Simulation summary

(11-20)-oriented 4H-SiC with an otherwise H-saturated surface, reaction SiCl3CH3(g) → SiCl2CH3* + Cl* (dissociative adsorption; SiCl2CH3 goes to the C atom and Cl to the Si atom) at two bonded surface atoms (bare Si and bare C), cell area 1.07 nm² by HSE06-D3(BJ)//r2SCAN+rVV10 (remark: r2SCAN+rVV10 missed its lab check on barriers) → activation barrier (from the adsorbed state) 0.44 eV, transition-state energy (relative to the separated reactants) -0.39 eV, reverse barrier 1.42 eV, overall barrier (largest rise from any state to a later one) 0.44 eV
hydrogenated amorphous Si network (H12Si108) in which 10% of the atoms are H, reaction Si-Si + HBr → Si-Br + H-Si of one molecule with one Si-Si bond, Si bonded to 4 Si is attacked and Si bonded to 4 Si leaves, its back bonds at 94°, 104° and 126° to the one 2.43 Å bond chosen for a low TS by r2SCAN+rVV10 (remark: barely checked against measurements; a learned potential made the glass; probably about 0.2 eV too low, to judge by coupled cluster on molecules) → activation barrier (from the molecule's lowest state beside the bond) 0.36 eV
(0001) surface of GaN with an F : top-Ga ratio of 3 : 4, ligand transfer F* + AlCl(CH3)2 → CH3* + AlFCl(CH3), which hands CH3 to a top Ga atom (originally bonded to 3 N and 3 F), 1.40 nm² supercell by RPBE//r2SCAN+rVV10 (remark: r2SCAN+rVV10 missed its lab check on barriers; a barrierless path may exist; a bond has opened before the start, over an unknown barrier; other bonds change too; the polar slab has an unscreened field) → activation barrier (from the adsorbed state) 0.26 eV, overall barrier (largest rise from any state to a later one, desorption included) 1.99 eV
amorphous SiO2 surface with an OH density of 4.1 nm⁻², reaction O-H* + O-B(OH)2* → (O)2B(OH)* + H2O (condensation; following O-H* + BCl3 → O-BCl2* + HCl and then O-BCl2* + H2O → O-BCl(OH)* + HCl and then O-BCl(OH)* + H2O → O-B(OH)2* + HCl; the grafted B is bonded to one O of the surface), 1.45 nm² supercell by ωB97M-V//r2SCAN+rVV10 (remark: not checked against measurements; one patch of a glass that a learned potential made) → activation barrier 0.85 eV, reverse barrier (from the adsorbed products) 0.98 eV
otherwise clean AlAs(001)-c(4×4)β, reaction C(CH3)3* → H* + CH2C(CH3)2(g) (β-hydride elimination; the group's β H atom goes to a surface As atom that is two bonds from its site) at the two atoms of one dimer (As-C(CH3)3 and bare As), middle dimer in its block, cell area 1.28 nm² by r2SCAN+rVV10 (remark: not checked against measurements; a higher saddle may lie on the way; the saddle covers only part of the step) → activation barrier 1.36 eV, reverse barrier (from the adsorbed products) 0.38 eV
(0001)-oriented beta-Si3N4 with surface concentrations of 6.0 NH2/nm2 and 6.0 NH/nm2, reaction N-Ta(NtBu)(NEt2)2* + N2H4 → N-Ta(NtBu)(NEt2)(NHNH2)* + HNEt2 (co-reactant's ligand exchange; following N-H* + Ta(NtBu)(NEt2)3 → N-Ta(NtBu)(NEt2)2* + HNEt2; the grafted Ta is bonded to one NH of the surface), cell area 1.50 nm² by RPBE//r2SCAN+rVV10 (remark: r2SCAN+rVV10 missed its lab check on barriers; a higher saddle may lie on the way) → activation barrier (from the adsorbed state) 1.19 eV, transition-state energy (relative to the separated reactants) 1.50 eV, reverse barrier (from the adsorbed products) 0.54 eV
otherwise clean AlN(10-10), reaction OH* → O* + H* (decomposition of an adsorbed fragment; the group's H moves to a surface N atom that is three or more bonds from its site, and its O atom bonds to a surface Al atom that is two bonds from its site) at two bonded surface atoms (Al-OH and N-H), 1.23 nm² cell by RPBE//r2SCAN+rVV10 (remark: r2SCAN+rVV10 missed its lab check on barriers) → activation barrier 1.29 eV, reverse barrier 1.14 eV
hydroxylated hexagonal La2O3(0001), with 10.0 OH per nm², reaction OH* + AcOH → OAc* + H2O (surface group's replacement), 1.20 nm² cell by r2SCAN+rVV10 (remark: not checked against measurements; no saddle was found; the product isn't quite the equation's) → activation barrier (from the start of the path) 0.00 eV, overall barrier (largest rise from any state to a later one, desorption included) 0.47 eV